{"compound": "Bi2CuSe3Cl", "space_group": "P21/m", "method": "Boltzmann equation in r²SCAN+rVV10", "relative coherence contribution to the lattice thermal conductivity at 300 K (BTE, r2SCAN) [%]": 22.32, "highest-to-lowest directional ratio of lattice thermal conductivity κl at 300 K obtained by solving the BTE with r2SCAN force constants": 2.66, "r2SCAN BTE phonon thermal conductivity κph in the direction of poorest heat conduction at 300 K [W/m·K]": 0.45, "r2SCAN BTE mode-averaged phonon linewidth normalized by frequency at 300 K [%]": 6.69, "directionally averaged lattice thermal conductivity κL at 300 K from the r2SCAN phonon BTE [W/m·K]": 0.74}